First-principles data

At the LDA level, a substitutional Cd impurity at the Al site in Nb5Al in C2/m (1 out of 4) shows a mean density of states in a window of roughly ±0.4 eV centred on EF of 0.944 states/eV per atom.
According to PBEsol, a (100) slab of trilithium niobate in I4/mmm (6.1 Å thick) has an ionization energy of 6.1 eV.
According to LDA, TaMoRuCo5 in Amm2 (remark: doubtful: it includes the strain energy of another functional's geometry) has a heat of formation of -0.2 eV per atom.
According to MACE-MPA-0 (machine-learned potential), a substitutional Hf impurity at the Zr site in Zr2MoB6 in P6/mmm (1 out of 12) has a ΔE_sub of 0.0 eV.